Simulation summary

Within HSE, N on Te's site in Ge2TeSe [R3m] is found to have an acceptor ionization energy (0/-) of 0.01 eV and a (0/-) thermodynamic transition level below the conduction band edge of 0.44 eV. Within HSE, selenium replacing sulfur in SrS2 [I4/mcm, #140] is found to have an acceptor ionization energy (0/-) of 2.06 eV, a (0/-) thermodynamic transition level below the conduction band edge of 0.29 eV, a (-/2-) thermodynamic transition level above the valence band edge of 2.25 eV and a (-/2-) thermodynamic transition level below the conduction band edge of 0.11 eV. Within r2SCAN+rVV10, the Te3SeO8(001) surface [P-1, #2] (O termination above Se, from the bulk band edges) is found to have an electron affinity of 3.09 eV. Within r2SCAN+rVV10, the Ba2TeF2(103) surface [I4/mmm, #139] (F termination above Ba) is found to have a surface energy σ of 0.53 J/m2. Si on V's site in Mg2V2O7 [P-1] (site 2i at 0.36 0.29 0.86) was studied in r2SCAN with HSE06 band edges, where its acceptor ionization energy (0/-) equals 1.76 eV and its (0/-) thermodynamic transition level below the conduction band edge equals 2.56 eV. Within r2SCAN with HSE06 band edges, interstitial samarium in rhombohedral SmOF is found to have a non-4f unpaired-electron count for net charge +3 of 0.00, a non-4f unpaired-electron count for net charge +2 of 1, a non-4f unpaired-electron count for net charge +1 of 2, a non-4f unpaired-electron count for net charge 0 of 1 and a non-4f unpaired-electron count for net charge -1 of 0.00. Cs2B12Br12 [R-3] was studied in r2SCAN+rVV10, where its calculated monolayer energy gap equals 3.58 eV. the K3Ta2S11(001) surface [C2/c, #15] (S (out of KS2) termination above KS (out of KS2) and K, from the bulk band edges) was studied in HSE, where its valence band maximum below the vacuum level equals 5.24 eV.